DFT results

| Crystal | Space group | Case | Functional | Remark | Result | lab value |
|---|---|---|---|---|---|---|
| 15R-SiC | R3m | - | GFN1-xTB (tight binding) | - | hole mass (harmonic mean over directions) 1.035 m_e | SiC (phase not stated): hole mass = 1 m_e |
| Ta2O5 | Pmm2 | +3% uniaxial strain along [010] | DFT (PBEsol) | - | hole mass (harmonic mean over directions) 1.844 m_e; energy relative to the unstrained cell 7.155 meV/atom; uniaxial stress, positive in tension 6.142 GPa | - |
| KLiH2Se2 | P-4m2 | - | DFT (PBEsol) | - | hole mass (harmonic mean over directions) 0.911 m_e | - |
| CuTe2I | P2_1/c | +2.25% shear strain between [001] and [010] | PBE+D3(BJ) | doubtful: it relaxed to a cell whose proportions differ from the given one's by over 8% | hole mass (harmonic mean over directions) 0.718 m_e; energy relative to the unstrained cell 0.723 meV/atom; shear stress 0.352 GPa | - |
| Si3P4 | P63 | - | revPBE+D3(BJ) | - | hole mass (harmonic mean over directions) 0.533 m_e | - |
| InGaS2 | P-3m1 | - | DFT (PBE) | - | hole mass (harmonic mean over directions) 0.316 m_e | - |
| Ba3ZrHf2O9 | P4/mmm | - | DFT (PBEsol) | doubtful | hole mass (harmonic mean over directions) 1.204 m_e | - |
| scheelite-type YVO4 | I41/a | - | RPBE | doubtful | hole mass (harmonic mean over directions) 2.193 m_e | - |